DFT results

Task: estimate the rev-vdW-DF2 result for the band of the symmetric N-H stretch of NH2 bonded to Si (the higher in wavenumber of 2 such; one mode per cell) at the reacting site after the step N-H* + MoO2Cl2 → N-MoO2Cl* + HCl on Si(100)-(2×1):H,NH$_{2}$ (one of each per dimer, NH$_{2}$ at the same end of every dimer in a row) (1.2 nm² cell) (remark: not checked against measurements; the product may have lower forms).
Answer: integrated IR absorption intensity per cell, polarised along the surface normal 1.8 km/mol

Task: estimate the r²SCAN+rVV10 result for the band of the bend of OH bonded to Si (the lower in wavenumber of 2 such; one mode per cell) at the reacting site after the step O-HfCl3* + iPrOH → O-HfCl2(OiPr)* + HCl (earlier: HfCl4 binds at O-H and loses Cl as HCl) on (101)-oriented alpha-cristobalite SiO$_{2}$ with 4.9 Q3 Si-OH surface sites per nm² (1.6 nm² cell) (remark: not checked against measurements; the product may have lower forms).
Answer: integrated IR absorption intensity per cell, polarised along the surface normal 100 km/mol

Q: What does r²SCAN+rVV10 give for the band of the symmetric N-H stretch of NH2 bonded to two Mo (2 modes per cell) at the reacting site after the step N2H4 → NH2* + NH2* (N2H4 dissociates at its N-N bond) on clean Mo(110) (1.1 nm² cell) (remark: not checked against measurements; the product may have lower forms)?
A: The integrated IR absorption intensity per cell, polarised along the surface normal is 0.8 km/mol.

Q: What does DFT-PBEsol give for the band of the Ga-O stretch of OH bonded to Ga (mixed with the motion of the slab's own bonds; the higher in wavenumber of 2 such; one mode per cell) at the reacting site after the step O-H* + AlMe3 → O-AlMe2* + CH4 on OH-terminated amorphous InGaZnO$_{4}$ (6.9 OH nm⁻²) (1.2 nm² cell) (remark: not checked against measurements; one small patch, and a learned potential made the glass; the product may have lower forms; rough, from few k-points)?
A: The per-cell infrared absorption intensity summed over x and y in the surface plane is 250 km/mol.

Task: estimate the DFT-PBEsol result for the band of the bend of CH bonded to two C and Co (mixed with the C-C stretch of CH bonded to two C and Co; the 4th highest in wavenumber of 6 such; 2 modes per cell) at the reacting site after the step CoCp(CO)2 → Co(C5H5)(CO)* + CO* on clean Ir(111) (1.0 nm² cell) (remark: not checked against measurements; the product may have lower forms).
Answer: integrated IR absorption intensity per cell, polarised along the surface normal 0.5 km/mol

Task: estimate the r²SCAN+rVV10 result for the band of the wag of CH2 bonded to C and Ru (one mode per cell) at the reacting site after the step Pt(MeCp)Me3 → C9H15Pt* + H* (Pt(MeCp)Me3 dissociates at a C-H bond of the ring's methyl) on clean Ru(0001) (1.0 nm² cell) (remark: not checked against measurements; the product may have lower forms).
Answer: integrated IR absorption intensity per cell, polarised along the surface normal 2.8 km/mol

Task: estimate the r²SCAN+rVV10 result for the band of the twist of CH2 bonded to C and N (mixed with the rock of CH3 bonded to C; the lower in wavenumber of 2 such; one mode per cell) at the reacting site before the step N-Hf(NH2)(NEtMe)2* + NH3 → N-Hf(NH2)2(NEtMe)* + HNEtMe (earlier: Hf(NEtMe)4 binds at N-H and loses NEtMe as HNEtMe, then NH3 replaces the grafted group's NEtMe with NH2, releasing HNEtMe) on β-Si$_{3}$N$_{4}$(0001) surface terminated with 6.0 NH$_{2}$ and 6.0 NH per nm² (1.5 nm² cell) (remark: not checked against measurements).
Answer: integrated IR absorption intensity per cell, polarised along the surface normal 0.0 km/mol

Q: What does DFT-PBEsol give for the band of the wag of NH2 bonded to Al (mixed with the torsion of NH2 bonded to Al; 5 modes per cell) at the reacting site before the step N-H* + HfCl4 → N-HfCl3* + HCl on saturated AlN(10$\bar{1}$0) with one Al–NH$_{2}$ bond per topmost Al and one N–H bond per topmost N (0.9 nm² cell) (remark: not checked against measurements; rough, from few k-points)?
A: The per-cell infrared absorption intensity summed over x and y in the surface plane is 99 km/mol.

Q: What does r²SCAN+rVV10 give for the band of the antisymmetric Mo-O stretch of O bonded to Hf and Mo (one mode per cell) at the reacting site after the step O-H* + MoO2Cl2 → O-MoO2Cl* + HCl on OH-terminated amorphous HfO$_{2}$ (6.7 OH nm⁻²) (1.2 nm² cell) (remark: not checked against measurements; one small patch, and a learned potential made the glass; the product may have lower forms)?
A: The integrated IR absorption intensity per cell, polarised along the surface normal is 9.4 km/mol.

Q: What does r²SCAN+rVV10 give for the band of the scissor of CH2 bonded to C and N (mixed with the antisymmetric deformation of CH3 bonded to N; antisymmetric deformation of CH3 bonded to C; 4 modes per cell) at the reacting site after the step Hf(NEtMe)4 → Hf(NEtMe)3* + NEtMe* on clean p(2×2)-reconstructed Ge(100) surface with asymmetric dimers (1.3 nm² cell) (remark: not checked against measurements; the product may have lower forms)?
A: The integrated IR absorption intensity per cell, polarised along the surface normal is 3.2 km/mol.

Task: estimate the DFT-PBEsol result for the band of the free S-H stretch of hydrogen-bonded SH2 bonded to Zn (mixed with the S-H stretch of SH bonded to Zn; one mode per cell) on zinc-blende ZnS(110) with 1 ML of H$_{2}$S (one per surface Zn), one-third dissociated into SH and H (1.2 nm² cell) (remark: not checked against measurements).
Answer: integrated IR absorption intensity per cell, polarised along the surface normal 0.0 km/mol

Q: What does rev-vdW-DF2 give for the band of the bend of OH bonded to two Al (the 2nd highest in wavenumber of 3 such; 2 modes per cell) at the reacting site before the step O-H* + Si(nPr)Cl3 → O-Si(nPr)Cl2* + HCl on hydroxylated α-Al$_{2}$O$_{3}$(0001) (15.3 bridging OH/nm²) (1.4 nm² cell) (remark: not checked against measurements; less sure, as it couples to atoms that were held)?
A: The integrated IR absorption intensity per cell, polarised along the surface normal is 4.9 km/mol.